{"compound": "MgScPd2", "space_group": "Cmmm", "method": "TM", "electronic density of states near the Fermi level (within about 0.2 eV) [states/eV per atom]": 0.528}
{"compound": "Hf2S2SeTe", "space_group": "Cm", "system": "under 2 GPa pressure", "method": "rev-vdW-DF2", "electronic density of states near the Fermi level (within about 0.2 eV) [states/eV per atom]": 0.113}
{"compound": "RhCoAl", "space_group": "Fmmm", "method": "DFT (r2SCAN)", "electronic density of states near the Fermi level (within about 0.2 eV) [states/eV per atom]": 0.647, "spin polarization near EF [%]": -34.00, "largest local spin magnetic moment μ_spin [μB]": 1.973}
{"compound": "rhombohedral LaFeO3", "space_group": "R-3c", "system": "+2% uniaxial strain along [11-20], other dimensions held", "method": "DFT (LDA)", "remark": "doubtful: the cells may differ in a second way, such as a distortion that only some of them made, so their differences needn't come from the stated change", "electronic density of states near the Fermi level (within about 0.2 eV) [states/eV per atom]": 0.480, "spin polarization near EF [%]": -47.21}
{"compound": "Nb4InGaC2", "space_group": "P-6m2", "system": "-1.6% (0001) biaxial strain", "method": "DFT (r2SCAN)", "electronic density of states near the Fermi level (within about 0.2 eV) [states/eV per atom]": 0.420, "strain-induced change in total energy [meV/atom]": 7.283, "average of the two in-plane principal stresses (tension taken as positive) [GPa]": -4.835}
{"compound": "Mg5Zn", "space_group": "Amm2", "system": "+1% (100) biaxial strain", "method": "hybrid DFT (HSE06)", "electronic density of states near the Fermi level (within about 0.2 eV) [states/eV per atom]": 0.323, "strain-induced change in total energy [meV/atom]": 1.242, "average of the two in-plane principal stresses (tension taken as positive) [GPa]": 0.879}
{"compound": "D019 WIr3", "system": "+0.8% (11-20) biaxial strain", "method": "mBEEF", "electronic density of states near the Fermi level (within about 0.2 eV) [states/eV per atom]": 0.523}
{"compound": "HfTi2Cr2N5", "space_group": "R3m", "method": "HSE12", "electronic density of states near the Fermi level (within about 0.2 eV) [states/eV per atom]": 0.142, "spin polarization near EF [%]": -13.71, "largest local spin magnetic moment μ_spin [μB]": 2.611}
{"compound": "LaLuCu2O5", "space_group": "Cm", "method": "DFT-PBEsol", "electronic density of states near the Fermi level (within about 0.2 eV) [states/eV per atom]": 0.318}
{"compound": "ZrCrNb2C4", "space_group": "C2/m", "method": "DFT-PBEsol", "electronic density of states near the Fermi level (within about 0.2 eV) [states/eV per atom]": 0.381, "spin polarization near EF [%]": 11.70, "largest local spin magnetic moment μ_spin [μB]": 1.850}
{"compound": "Ni2PdSn2", "space_group": "P3m1", "method": "DFT (LDA)", "electronic density of states near the Fermi level (within about 0.2 eV) [states/eV per atom]": 0.459}
{"compound": "HfMnRhCo", "space_group": "F-43m", "method": "DFT (r2SCAN)", "electronic density of states near the Fermi level (within about 0.2 eV) [states/eV per atom]": 0.316, "average Fermi velocity [10⁵ m/s]": 4.746, "spin polarization near EF [%]": 67.50, "Voigt–Reuss–Hill shear modulus [GPa]": 68.88, "Hill-averaged Young's modulus [GPa]": 182.3, "single-crystal elastic constant C11 [GPa]": 229.0}
{"compound": "Hf3Pd2Al3", "space_group": "P-62m", "system": "-3% uniaxial strain along [1-100], other dimensions held", "method": "hybrid DFT (HSE06)", "electronic density of states near the Fermi level (within about 0.2 eV) [states/eV per atom]": 0.417, "strain-induced change in total energy [meV/atom]": 10.51, "uniaxial stress (tension positive) [GPa]": -6.329}
{"compound": "LaOs2", "space_group": "Fd-3m", "system": "constrained to the UOs2 lattice", "method": "DFT (r2SCAN)", "electronic density of states near the Fermi level (within about 0.2 eV) [states/eV per atom]": 1.081}
{"compound": "FeSi-type PtAl", "system": "-2.4% [001] uniaxial strain", "method": "TASK", "electronic density of states near the Fermi level (within about 0.2 eV) [states/eV per atom]": 0.164}
{"compound": "Li3In2", "space_group": "R-3m", "system": "-0.5% biaxial strain in the (0001) plane", "method": "DFT-PBEsol", "electronic density of states near the Fermi level (within about 0.2 eV) [states/eV per atom]": 0.205, "strain-induced change in total energy [meV/atom]": 0.449, "average of the two in-plane principal stresses (tension taken as positive) [GPa]": -0.532}